## amorphous HfO2 with 6.7 F/nm², etch step *HfF5 + HCl(g) → *HfF5-Cl + H (on 1 O) (HCl splitting its H-Cl bond), at a site where one Hf atom starts bonded to F at 1.89, F at 2.06, F at 2.09, F at 2.15, F at 2.16, O at 1.96 Å, 1.19 nm² cell
r2SCAN+rVV10 results
remark: one patch of a glass that a learned potential made; one site of one small amorphous model; the surface is metastable, as it has a lower form
length of the new Hf-Cl bond in the product: 2.49 Å